Computed values

Task: estimate the LAK on r2SCAN geometries result for an O atom (bonded to 3 In at 2.07 to 2.08 Å) in indium zinc oxide (amorphous, 5 In per 1 Zn) (quenched structure 6, no defects) (remark: such values missed their lab check; a learned potential made the glass).
Answer: ¹⁷O QCC (C_Q) 5.22 MHz

Task: estimate the LAK on r2SCAN geometries result for an O atom (bonded to 3 In and 1 Ga at 1.95 to 2.24 Å) in indium gallium oxide (amorphous, 1 In per 2 Ga) (quenched structure 3, no defects) (remark: such values missed their lab check; a learned potential made the glass; the sign means little, as η is near 1).
Answer: ¹⁷O QCC (C_Q) 1.15 MHz

Q: What does LAK on r2SCAN geometries give for an O atom (bonded to 3 Ga at 1.84 to 1.90 Å) in gallium zinc oxide (amorphous, 5 Ga per 1 Zn) (quenched structure 3, no defects) (remark: such values missed their lab check; a learned potential made the glass)?
A: The ¹⁷O QCC (C_Q) is 5.16 MHz.

Q: What does LAK on r2SCAN geometries give for an O atom (bonded to 4 In; 3.10 Å from the defect) at an O vacancy holding one H (charge -1; as H on metal; the missing O was bonded to 4 In; nearest metals In at 1.9 Å, In at 1.9 Å, In at 2.2 Å, In at 2.7 Å and In at 3.9 Å) in amorphous In-Ga-Zn-O (In:Ga:Zn = 4:1:1) (remark: such values missed their lab check; a learned potential made the glass; it may ionize in a larger cell; metals trap two of the electrons, and in HSE06 such forms are almost never as stable as charge +1)?
A: The ¹⁷O QCC (C_Q) is -3.11 MHz.

Q: What does HSE06 on r2SCAN geometries give for an O atom (bonded to 2 In, 1 Ga and 1 Zn; 2.47 Å from the defect) at an O vacancy holding two H (charge +2; as one H on metal and a hydroxyl; the missing O was bonded to 1 In and 2 Ga; nearest metals Ga at 1.9 Å, In at 2.1 Å, Ga at 2.5 Å, In at 3.1 Å and Ga at 3.5 Å) in amorphous In-Ga-Zn oxide (In:Ga:Zn = 2:3:1) (remark: such values missed their lab check; a learned potential made the glass; the sign means little, as η is near 1)?
A: The ¹⁷O QCC (C_Q) is 2.34 MHz.

Q: What does r2SCAN give for an O atom (bonded to 2 In and 2 Zn; 3.05 Å from the defect) at interstitial H (charge +1; as a hydroxyl; nearest metals Zn at 2.3 Å, Zn at 2.4 Å, Zn at 2.6 Å, Zn at 2.6 Å and Zn at 2.6 Å) in amorphous In-Zn oxide (In:Zn = 1:2) (remark: such values missed their lab check; a learned potential made the glass)?
A: The ¹⁷O QCC (C_Q) is 5.53 MHz and the EFG asymmetry parameter η is 0.58.

Task: estimate the r2SCAN result for an O atom (bonded to 4 In; 2.56 Å from the defect) at interstitial H (charge -1; as H on metal; nearest metals In at 1.8 Å, In at 1.9 Å, Zn at 2.9 Å, In at 3.0 Å and In at 3.2 Å) in indium zinc oxide (amorphous, 2 In per 1 Zn) (remark: such values missed their lab check; a learned potential made the glass; usually not the lowest form at this charge).
Answer: ¹⁷O QCC (C_Q) -2.64 MHz and EFG asymmetry parameter η 0.75

Q: What does r2SCAN give for an O atom (bonded to 3 Ga; 3.20 Å from the defect) at interstitial H (charge -1; as H on metal; nearest metals Ga at 1.6 Å, Ga at 2.7 Å, Zn at 2.8 Å, Zn at 3.0 Å and Ga at 3.0 Å) in gallium zinc oxide (amorphous, 2 Ga per 1 Zn) (remark: such values missed their lab check; a learned potential made the glass; usually not the lowest form at this charge; includes a lasting rearrangement of the glass)?
A: The ¹⁷O QCC (C_Q) is 6.03 MHz and the EFG asymmetry parameter η is 0.61.

Task: estimate the LAK on r2SCAN geometries result for an O atom (neighbours Ga at 1.88 Å (which has 4 O), Zn at 1.95 Å (4 O), In at 2.24 Å (5 O); 3.81 Å from the defect) at an O vacancy holding one H (charge -1; as H on metal; the missing O was bonded to 4 In; nearest metals In at 1.9 Å, In at 2.1 Å, In at 2.4 Å, In at 2.9 Å and Ga at 3.5 Å) in amorphous In-Ga-Zn oxide (In:Ga:Zn = 3:2:1) (remark: such values missed their lab check; a learned potential made the glass; it may ionize in a larger cell; metals trap two of the electrons, and in HSE06 such forms are almost never as stable as charge +1).
Answer: ¹⁷O QCC (C_Q) 5.44 MHz and EFG asymmetry parameter η 0.70

Q: What does LAK on r2SCAN geometries give for an O atom (bonded to 1 In and 2 Ga; 3.80 Å from the defect) at an O vacancy holding one H (charge +1; as H on metal; the missing O was bonded to 1 In and 2 Ga; nearest metals Ga at 1.6 Å, In at 2.1 Å, Ga at 2.1 Å, In at 3.5 Å and Ga at 3.7 Å) in indium gallium oxide (amorphous, 1 In per 1 Ga) (remark: such values missed their lab check; a learned potential made the glass)?
A: The ¹⁷O QCC (C_Q) is 4.09 MHz.

Task: estimate the LAK on r2SCAN geometries result for an O atom (bonded to 3 Ga; 2.68 Å from the defect) at interstitial H (charge -1; as a hydroxyl; nearest metals Ga at 2.4 Å, Ga at 2.4 Å, Ga at 2.6 Å, Ga at 2.6 Å and Ga at 2.6 Å) in amorphous-phase Ga2O3 (remark: such values missed their lab check; a learned potential made the glass; metals trap two of the electrons; includes a lasting rearrangement of the glass).
Answer: ¹⁷O QCC (C_Q) 4.78 MHz

Task: estimate the r2SCAN with semicore states result for an O atom (bonded to 2 Ga and 1 Zn at 1.81 to 1.94 Å) in gallium zinc oxide (amorphous, 1 Ga per 1 Zn) (quenched structure 8, no defects) (remark: such values missed their lab check; a learned potential made the glass).
Answer: ¹⁷O QCC (C_Q) 4.31 MHz

Q: What does r2SCAN give for an O atom (bonded to 2 In and 1 Ga; 3.43 Å from the defect) at interstitial H (charge -1; as a hydroxyl; nearest metals In at 2.5 Å, In at 2.6 Å, In at 2.7 Å, In at 2.7 Å and In at 3.0 Å) in amorphous In-Ga-Zn-O (In:Ga:Zn = 10:1:1) (remark: such values missed their lab check; a learned potential made the glass; it may ionize in a larger cell; metals trap two of the electrons, and in HSE06 such forms are almost never as stable as charge +1; includes a lasting rearrangement of the glass)?
A: The ¹⁷O QCC (C_Q) is -5.04 MHz and the EFG asymmetry parameter η is 0.54.

Q: What does LAK on r2SCAN geometries give for an O atom (of a hydroxyl; neighbours Zn at 2.08 Å (which has 3 O), In at 2.15 Å (6 O), In at 2.43 Å (6 O); H at 0.968 Å; 0.97 Å from the defect) at interstitial H (charge -1; as a hydroxyl; nearest metals Zn at 2.5 Å, In at 2.6 Å, In at 2.7 Å, In at 2.7 Å and In at 2.7 Å) in melt-quenched amorphous InGaZnO4 (quench rate 3 K/ps) (remark: such values missed their lab check; a learned potential made the glass; metals trap two of the electrons, and in HSE06 such forms are almost never as stable as charge +1; includes a lasting rearrangement of the glass)?
A: The ¹⁷O QCC (C_Q) is -6.37 MHz and the EFG asymmetry parameter η is 0.20.

Task: estimate the LAK on r2SCAN geometries result for an O atom (bonded to 2 Ga and 2 Zn; 2.71 Å from the defect) at interstitial H (charge -1; as H on metal; nearest metals Zn at 1.7 Å, Ga at 2.0 Å, Zn at 2.0 Å, Ga at 3.1 Å and Zn at 3.2 Å) in amorphous In-Ga-Zn-O (In:Ga:Zn = 2:1:2) (remark: such values missed their lab check; a learned potential made the glass; usually not the lowest form at this charge).
Answer: ¹⁷O QCC (C_Q) 2.53 MHz

Q: What does r2SCAN give for an O atom (bonded to 3 In and 1 Zn; 3.85 Å from the defect) at an O vacancy holding one H (charge -1; as H on metal; the missing O was bonded to 3 In and 1 Ga; nearest metals In at 2.0 Å, Ga at 2.1 Å, In at 2.2 Å, In at 2.2 Å and Zn at 3.3 Å) in amorphous In-Ga-Zn oxide (In:Ga:Zn = 3:1:2) (remark: such values missed their lab check; a learned potential made the glass; it may ionize in a larger cell; metals trap two of the electrons, and in HSE06 such forms are almost never as stable as charge +1)?
A: The ¹⁷O QCC (C_Q) is 3.45 MHz and the EFG asymmetry parameter η is 0.80.

Task: estimate the HSE06 on r2SCAN geometries result for an O atom (bonded to 4 In; to 3 In without the defect; 3.35 Å from the defect) at an O vacancy (charge +2; the missing O was bonded to 2 In and 1 Ga; nearest metals Ga at 2.0 Å, In at 2.3 Å, In at 2.5 Å, Ga at 2.7 Å and In at 3.0 Å) in amorphous In-Ga oxide (In:Ga = 2:1) (remark: such values missed their lab check; a learned potential made the glass).
Answer: ¹⁷O QCC (C_Q) 3.25 MHz

Task: estimate the r2SCAN with semicore states result for an O atom (bonded to 3 Ga at 1.85 to 2.09 Å) (the higher in coupling of 2 such) in amorphous In-Ga-Zn oxide (In:Ga:Zn = 1:4:1) (defect-free, quenched sample 8) (remark: such values missed their lab check; a learned potential made the glass).
Answer: ¹⁷O QCC (C_Q) 4.38 MHz

Task: estimate the LAK on r2SCAN geometries result for an O atom (bonded to 2 In and 2 Zn; 3.80 Å from the defect) at an O vacancy holding one H (charge -1; as H on metal; the missing O was bonded to 3 In and 1 Zn; nearest metals In at 2.1 Å, Zn at 2.3 Å, In at 2.4 Å, In at 2.4 Å and In at 3.1 Å) in amorphous In-Ga-Zn-O (In:Ga:Zn = 1:3:6) (remark: such values missed their lab check; a learned potential made the glass; it may ionize in a larger cell; metals trap two of the electrons, and in HSE06 such forms are almost never as stable as charge +1).
Answer: ¹⁷O QCC (C_Q) -1.43 MHz

Q: What does HSE06 on r2SCAN geometries give for an O atom (neighbours Zn at 1.97 Å (which has 4 O), Zn at 1.98 Å (4 O), Zn at 1.99 Å (4 O), In at 2.10 Å (5 O); 3.58 Å from the defect) at an O vacancy (charge +2; the missing O was bonded to 1 In and 2 Zn; nearest metals In at 2.1 Å, Zn at 2.3 Å, Zn at 2.4 Å, Zn at 3.1 Å and Zn at 3.1 Å) in indium zinc oxide (amorphous, 1 In per 5 Zn) (remark: such values missed their lab check; a learned potential made the glass)?
A: The ¹⁷O QCC (C_Q) is 2.18 MHz and the EFG asymmetry parameter η is 0.70.

Q: What does r2SCAN with semicore states give for an O atom (bonded to 2 In and 2 Ga at 1.95 to 2.25 Å) in indium gallium oxide (amorphous, 1 In per 5 Ga) (quenched structure 4, no defects) (remark: such values missed their lab check; a learned potential made the glass)?
A: The ¹⁷O QCC (C_Q) is 2.59 MHz.

Task: estimate the LAK on r2SCAN geometries result for an O atom (bonded to 4 In; 3.73 Å from the defect) at an O vacancy (charge +2; the missing O was bonded to 2 In and 2 Zn; nearest metals Zn at 2.1 Å, In at 2.3 Å, Zn at 2.5 Å, In at 3.0 Å and In at 3.6 Å) in indium zinc oxide (amorphous, 1 In per 1 Zn) (remark: such values missed their lab check; a learned potential made the glass; includes a lasting rearrangement of the glass).
Answer: ¹⁷O QCC (C_Q) -2.34 MHz

Task: estimate the r2SCAN result for an O atom (bonded to 2 In and 2 Zn; 2.86 Å from the defect) at an O vacancy holding two H (charge +2; as one H on metal and a hydroxyl; the missing O was bonded to 4 Zn; nearest metals Zn at 1.9 Å, Zn at 1.9 Å, Zn at 2.0 Å, Zn at 2.0 Å and Ga at 3.6 Å) in amorphous In-Ga-Zn oxide (In:Ga:Zn = 5:1:6) (remark: such values missed their lab check; a learned potential made the glass; the sign means little, as η is near 1).
Answer: ¹⁷O QCC (C_Q) 4.25 MHz and EFG asymmetry parameter η 0.99

Q: What does LAK on r2SCAN geometries give for an O atom (bonded to 1 Ga and 3 Zn at 1.89 to 2.00 Å) in amorphous In-Ga-Zn-O (In:Ga:Zn = 1:1:4) (quenched structure 6, no defects) (remark: such values missed their lab check; a learned potential made the glass)?
A: The ¹⁷O QCC (C_Q) is -2.31 MHz.